DFT results

With DFT-PBEsol, we obtain for TaV3O8 [No. 148] an incompressibility of 271 GPa.
Calculations on Rb2KCu3Bi2 [R-3m] with SOGGA yield a ΔHf of 0.01 eV per atom.
Calculations on Hf2SnGeO8 [Pmmn] with vdW-DF-cx (remark: doubtful: it includes the strain energy of another functional's geometry) yield a configurational energy (Immm ordering taken as zero) of 30.46 meV atom⁻¹.
With rVV10, we obtain for C26H16O2 [No. 14] (at 1 GPa) a harmonic average of the effective mass of holes over crystal directions of 1.564 m_e.